Computed values

* anatase (titanium dioxide), zinc replacing titanium (ZnTi), overall spin moment 1 μB when the defect charge is +1, 0 μB when it is 0: DFT-HSE06 (remark: the same atoms are lower as another defect; such barriers missed their lab check, and real ones can be far lower) classical e⁻ capture barrier (CCD curve crossing, q_initial = +1) 0.30 eV
* the reaction Al(C2H5)2Cl* → Al(C2H5)Cl* + C2H5* on Al-terminated Ni2Al3(10-11): r2SCAN+rVV10//rev-vdW-DF2 (remark: the same calculation in rev-vdW-DF2 missed its lab check) intrinsic activation energy of the surface step, from the adsorbed reactant 0.16 eV, apparent activation barrier, referenced to the gas-phase reactant -1.75 eV
* a-In–Ga–Zn–O with cation ratio In:Ga:Zn = 1:2:1, O atom (of those within 4 Å) whose 1s level changes most at an O vacancy (charge +2): HSE06 on r2SCAN geometries (remark: such values missed their lab check; a learned potential made the glass; some sites aren't minima in HSE06; some sites include a lasting rearrangement of the glass) mean ¹⁷O abs(C_Q), 3 sites bonded to 3 Ga 5.95 MHz, absolute value of C_Q(¹⁷O), averaged over the 3 sites with 2 In + 1 Ga coordination 5.25 MHz, absolute value of C_Q(¹⁷O), averaged over the 3 sites with 1 In + 2 Ga coordination 5.30 MHz, mean ¹⁷O abs(C_Q), 4 sites bonded to 1 In, 2 Ga and 1 Zn 3.55 MHz
* (Mg, Ge) co-doped layered hexagonal GaN with 8.33% Mg and 8.33% Ge on the cation sites, layers held flat, cell and ions relaxed to zero stress, single Ga40Mg4Ge4N48 SQS cell: DFT-PBEsol (remark: not checked against measurements) total energy difference with respect to the wurtzite phase 411.7 meV per formula unit
* the gas-phase reaction Zr(NHMe)(OMe)3 → Zr(OMe)3 + NHMe: a collision-limit estimate on ωB97M(2)//PBE0-D3(BJ) (remark: not checked against measurements) log10 of an upper bound on the high-pressure rate constant in s⁻¹ at 400 °C -10.0
* product complex of the gas-phase ligand exchange Nb((CH3)3CN)(N(CH3)2)3 + AlH(CH3)2 → NbH((CH3)3CN)(N(CH3)2)2 + Al(N(CH3)2)(CH3)2, calculated as a singlet: ωB97X-D3(BJ) Nb-N bond length (bond that breaks during the reaction) 2.26 Å, bond order (Mayer) of the Nb–N bond broken on going from reactants to products 0.51, Al-H bond length (bond that breaks during the reaction) 4.18 Å, bond order (Mayer) of the Al–H bond broken on going from reactants to products 0.00, niobium–hydrogen distance for the bond that the reaction forms 1.81 Å, Nb–H Mayer BO (bond made in the reaction) 0.92
* niobium carbide (space group Fm-3m, no. 225), interstitial oxygen diffusion, resting configuration: O substitutes for C and expels it, in 1 bar H2O + 1 bar H2, ideal dilute solution without compound formation: RPBE + harmonic transition-state theory on rescaled r2SCAN geometries and vibrations (remark: not checked against measurements; the defect's cell may have distorted, which slightly raises its energy; reaching this path from the most stable site may cost more) log10 permeability in atoms/(m·s) at 100 °C -52.6, log10 permeability in atoms/(m·s) at 400 °C -20.1, log10 permeability in atoms/(m·s) at 800 °C -4.8
* amorphous InGaZnO4 quenched at 3 K/ps, O atom (bonded to 1 In, 1 Ga and 1 Zn; 3.15 Å from the defect) at an O vacancy (charge 0; the missing O was bonded to 1 In, 1 Ga and 1 Zn; nearest metals Ga at 1.6 Å, Zn at 1.6 Å, In at 1.9 Å, Ga at 3.5 Å and Ga at 3.6 Å): DFT-r2SCAN (remark: such values missed their lab check; a learned potential made the glass) NQCC C_Q for ¹⁷O 3.74 MHz, asymmetry ηQ of the quadrupole coupling tensor 0.29
* polar orthorhombic (Pca21) ZrO2 with Sn on 6.25% of the cation sites, (111) film at 0% biaxial strain, one quasi-random Zr30Sn2O64 cell, single domain, axis 1 the long one and 3 along the polarization as counted from fluorite: DFT (LDA) (remark: not checked against measurements) piezoelectric tensor component e33 -2.01 C/m², piezoelectric tensor component e31 -1.62 C/m², piezoelectric tensor component e32 -1.85 C/m², piezoelectric tensor component e15 -0.24 C/m², piezoelectric tensor component e24 0.68 C/m²
* gaseous Ir(Me-amd)(C2H4), name: (N,N'-dimethylacetamidinato)(ethylene)iridium: binary-encounter-Bethe (BEB) theory on G0W0 levels//ωB97X-D3(BJ) (remark: not checked against measurements) total electron-impact ionization cross section Q_ion(50 eV) 30.8 Å², total electron-impact ionization cross section Q_ion(70 eV) 31.9 Å², total electron-impact ionization cross section Q_ion(100 eV) 30.7 Å², total electron-impact ionization cross section Q_ion(200 eV) 24.1 Å², total electron-impact ionization cross section Q_ion(500 eV) 14.0 Å², total electron-impact ionization cross section Q_ion(1000 eV) 8.47 Å²
* α-quartz silica, zirconium replacing silicon paired with sulfur replacing oxygen (ZrSi–SO), spin-polarized, total moment 0 μB at charge state +2 and 1 μB at charge state +1, not the lowest-energy structure but a metastable one at charge state +2: DFT-r2SCAN (remark: it has rearranged away from the named sites; from an extrapolated curve; such values missed their lab check) E(q = +2, Req of q = +1) − E(q = +2, Req of q = +2) 1.62 eV
* N on O's site near the interface of amorphous Al2O3 on amorphous In3GaZn2O8, 5.3 Å into the amorphous Al2O3 from interface 1, at a site bonded to 4 Al: DFT-r2SCAN (remark: one site in one model; the same calculation in HSE06 missed its lab check) effective U for charge state 0 0.77 eV
* the gas-phase silylation MoOF4 + Si2Cl6 → MoO(SiCl3)F3 + SiCl3F: transition-state theory with Eckart tunneling on r2SCAN-D4//ωB97X-D3(BJ) (remark: not checked against measurements) common logarithm of the high-pressure limiting rate coefficient in cm³ molecule⁻¹ s⁻¹ at 100 °C -36.1, common logarithm of the high-pressure limiting rate coefficient in cm³ molecule⁻¹ s⁻¹ at 200 °C -31.7, common logarithm of the high-pressure limiting rate coefficient in cm³ molecule⁻¹ s⁻¹ at 300 °C -28.8, common logarithm of the high-pressure limiting rate coefficient in cm³ molecule⁻¹ s⁻¹ at 400 °C -26.7
* ordered Hf0.5Zr0.5O2 (space group Pc, no. 7), yttrium replacing zirconium paired with lanthanum replacing hafnium (YZr–LaHf), polar orthorhombic phase, Hf and Zr in alternate (001) planes, charge -1, spin 1/2, about C1 symmetry, nucleus: O with 2 Hf at 2.13 to 2.20 Å, 1 Zr at 2.27 Å and 1 O at 2.28 Å, with the most spin: r2SCAN on HSE06 geometries (remark: this charge is never the stable one; the defect's images may have set the spin's place) ¹⁷O CQ -7.42 MHz, spin-up minus spin-down electron count in the atom's Voronoi cell 0.504 electrons
* amorphous oxide of In and Zn in the atomic ratio 2:1, Zn atom (bonded to 4 O; 3.02 Å from the defect) at an O vacancy (charge +2; the missing O was bonded to 2 In and 1 Zn; nearest metals In at 2.1 Å, Zn at 2.4 Å, In at 3.0 Å, Zn at 3.0 Å and In at 3.2 Å): DFT-r2SCAN (remark: such values missed their lab check; a learned potential made the glass; includes a lasting rearrangement of the glass) ⁶⁷Zn NMR quadrupolar coupling parameter C_Q 26.6 MHz, asymmetry ηQ of the quadrupole coupling tensor 0.49
* amorphous oxide of In and Ga in the atomic ratio 1:2, Ga atom (bonded to 5 O; 2.86 Å from the defect) at an O vacancy holding one H (charge +1; as H on metal; the missing O was bonded to 3 Ga; nearest metals Ga at 1.9 Å, Ga at 1.9 Å, Ga at 2.6 Å, In at 3.2 Å and Ga at 3.3 Å): DFT-r2SCAN (remark: such values missed their lab check; a learned potential made the glass) quadrupole interaction constant C_Q of the ⁷¹Ga nucleus 16.0 MHz, asymmetry ηQ of the quadrupole coupling tensor 0.47
* bare Co(0001), surface Co atom (bonded to 9 Co, and to C of the adsorbate; 0.1 Å above the adsorbate-free surface's top heavy atom; one of 2 alike) beside the adsorbed product of the step OMe* → O* + CH3* (earlier: OMe is adsorbed alone), coverage 1.19 per nm²: r2SCAN on r2SCAN+rVV10 geometries (remark: the product may have lower forms) initial-state Bader charge of Co (no core hole) 0.11 e, Bader charge on core-ionised Co, counting the hole's positive charge -0.01 e, spin magnetic moment localised on the cobalt site in the ground state (GS) 1.77 μ_B, on-site spin magnetic moment μs of Co (XPS final state, with core hole) 0.47 μ_B
* amorphous hydrogenated silicon with 10 at.% hydrogen content (simulated as H12Si108), reaction Si-Si + HCl → Si-Cl + H-Si of one molecule with one Si-Si bond, attack on Si bonded to 4 Si at one representative 2.37 Å bond, displacing Si bonded to 4 Si at 90°, 96° and 116° to the breaking bond: r2SCAN+rVV10 (remark: this method missed its lab check on reaction energies; a learned potential made the glass; some cells of the glass have a lower form; the molecule splits at another bond first) G(products) − G(reactants) at 25 °C with each gas at 1 bar 1.58 eV, G(products) − G(reactants) at 400 °C with each gas at 1 bar 2.16 eV, G(products) − G(reactants) at 900 °C with each gas at 1 bar 2.90 eV
* nickel monoaluminide (space group Pm-3m, no. 221), Ru randomly substituted for Ni, 6.1 defects per 100 lattice sites, i.e. 12% of the Ni sublattice, static lattice, directionally averaged: r2SCAN + Kubo-Greenwood on PBEsol geometries ρ0 29.0 μΩ-cm, specific residual resistivity of the defects ρ0/c 4.7 μΩ cm per % of sites
* wurtzite gallium nitride (space group P63mc, no. 186), manganese replacing gallium paired with magnesium replacing gallium (MnGa–MgGa), charge 0, spin 3/2, about Cs symmetry, nucleus: Mn with 4 N at 1.81 to 1.94 Å, part of the defect and with the most spin: DFT-HSE06 spin-up minus spin-down electron count in the atom's Voronoi cell 3.081 electrons, site-projected net spin of s character (PAW sphere) 0.021 electrons, p-projected spin magnetization within the atom's PAW sphere 0.023 electrons, integrated d spin density inside the atomic PAW sphere 2.984 electrons
* hydroxylated monoclinic ZrO2(-111), with 2.3 terminal OH, 2.3 bridging OH and 2.3 H2O per nm², reaction O-H* + Zr(NMe2)4 → O-Zr(NMe2)3* + HNMe2 (first ligand exchange), 1.33 nm² cell: r2SCAN+rVV10 (remark: other bonds change too) zero-point energy correction to the activation energy from the adsorbed state -0.05 eV, zero-point correction to ETS, with the separated reactants as the zero of energy -0.04 eV, zero-point energy correction to the adsorption energy before reaction 0.01 eV, zero-point vibrational energy (ZPVE) correction to the reaction energy between separated reactants and separated products 0.00 eV
* β-Si3N4(0001) bearing 6.0 NH2 groups and 6.0 NH groups per nm², reaction N-SiHCl2* + NH2 → N-SiHCl(NH2)* + Cl (ligand's substitution by a radical; following N-H* + SiHCl3 → N-SiHCl2* + HCl; the grafted Si is bonded to one NH of the surface), slab model with a 1.50 nm² lateral cell: transition-state theory on rev-vdW-DF2//r2SCAN+rVV10 (remark: not checked against measurements; a barrierless path may exist; a higher saddle may lie on the way; a lower path may exist; the products lie above the transition state) log10 of the reaction rate per free site in s⁻¹ from the gas at 1 Torr and 300 °C 1.5, log10 of the reaction rate per free site in s⁻¹ from the gas at 1 Torr and 400 °C 1.6
* 2H-molybdenum disulfide, rhenium replacing molybdenum paired with carbon replacing sulfur (ReMo–CS), 2H polytype, at the measured lattice, charge 0, Cs symmetry, local vibrational mode: the 3rd highest of 3: DFT-HSE06 ν_harm 593 1/cm
* atomic N on the Mo(111) surface, the most weakly bound atom of an adsorbed layer of 9.7 N atoms/nm² (5 per cell), with the others left on the surface, most stable site: rev-vdW-DF2 (remark: the layer reconstructs the surface, and other reconstructions may be lower) smallest of the three nitrogen vibration frequencies in the rigid-lattice approximation 234 1/cm, median of the three nitrogen vibration frequencies in the rigid-lattice approximation 506 1/cm, N local vibrational mode (LVM) frequency, highest of three, host frozen 666 1/cm
* reaction in which H2PO4⁻ helps water split the Si–N bond of the silicon nitride model fragment SiF3-N(SiH3)2 in an aqueous medium, 3 additional explicit water molecules, 1 M etchant, associative mechanism: ωB97M-V/SMD//B3LYP-D4 (remark: this method missed its lab check; another of the molecules may react from a side branch more easily; another path, with a much lower barrier, may be taken instead; ωB97M-V's Si-N barriers are far below those from measured etch rates) ΔG‡ component at 25 °C from the electronic energy in vacuum 40.2 kJ mol⁻¹, continuum solvation contribution to the Gibbs energy of activation at 25 °C -1.1 kJ mol⁻¹, ΔZPE term of the free-energy barrier ΔG‡ at 25 °C -2.7 kJ mol⁻¹, thermal enthalpy contribution to the Gibbs free energy of activation at 25 °C -4.0 kJ mol⁻¹, activation entropy term −TΔS‡ at 25 °C 9.3 kJ mol⁻¹
* transfer of one hydrogen atom from CH3CH2OH* to the surface, leaving CH3CH2O*, on Rh(111) initially covered with 1.9 Cp rings/nm², slab area 1.57 × 10⁻¹⁴ cm² per cell: harmonic transition-state theory on r2SCAN+rVV10//rev-vdW-DF2 (remark: the same calculation in rev-vdW-DF2 missed its lab check on clean surfaces' barriers; the slab's lower magnetic state isn't used) log10 k_fwd (s⁻¹) at 200 °C 7.7, log10 k_fwd (s⁻¹) at 300 °C 8.5, log10 k_fwd (s⁻¹) at 400 °C 9.1, base-10 logarithm of the per-site reverse rate constant in s⁻¹ at 300 °C and unit coverages 5.3
* zinc blende gallium arsenide, hydrogen interstitial paired with an arsenic vacancy (H(i)–V(As)), spin-polarized, total moment 0 μB at charge state +2 and 1 μB at charge state +1, not the lowest-energy structure but a metastable one at charge state +1: HISS + one-dimensional multiphonon theory with HSE06 coupling (remark: one charge is never the lowest (negative U); such values missed their lab check badly, and real capture can be far faster) direct multiphonon hole capture cross-section at 300 K, charge state +1 6.8e-17 cm²
* HfSiO4 (space group I41/amd), Sb on Hf's site, net spin 0 μB at charge -3 and 1 μB at charge -4: DFT-HSE06 (remark: one charge is never the lowest (negative U)) mass-weighted atomic displacement between the relaxed -3 and -4 charge states 3.79 amu^½ Å, largest atom displacement on changing charge state, -3/-4 0.28 Å
* amorphous oxide of Ga and Zn in the atomic ratio 1:2, O atom (neighbours Ga at 1.84 Å (which has 4 O), Zn at 1.89 Å (4 O), Zn at 1.94 Å (4 O)), sample 5, generated by quenching, no defect introduced, smeared by 1 eV, energy axis anchored to the peak position measured for ZnO: r2SCAN with half a core hole (remark: such values missed their lab check; a learned potential made the glass) O K-edge absorption onset at a cross section of 0.25 Mb 532.31 eV, O K-edge XAS intensity-weighted average energy (IWAE, 528–548 eV) 538.87 eV, O K-edge absorption peak energy (single peak) 536.6 eV
* titanium (space group P63/mmc, no. 194), interstitial phosphorus diffusion, direction of highest diffusivity, in the (001) plane, exposed to P2 at 1 bar, treated as a dilute solid solution with no compound precipitation: r2SCAN + harmonic transition-state theory (remark: not checked against measurements; reaching this path from the most stable site may cost more; beyond the dilute limit, so only a formal value) log10 permeability in atoms/(m·s) at 100 °C 36.1, log10 permeability in atoms/(m·s) at 400 °C 28.2, log10 permeability in atoms/(m·s) at 800 °C 24.5
* the reaction Ru(chd)(CO)* → Ru(CO)* + chd* on Al/Ru-terminated RuAl(110), chd: 1,3-cyclohexadiene: rev-vdW-DF2 (remark: this method puts whole depositions too far uphill) ΔEr (each adsorbed species calculated separately) 0.63 eV
* ruthenium (space group P63/mmc, no. 194), In randomly substituted for Ru, concentration of 3.1 per 100 host sites: DFT-PBEsol density 12.6 g/cm3, (V − V_perfect)/V_perfect at equal number of lattice sites (uncertainty ≥ 0.5 pp) 1.3 %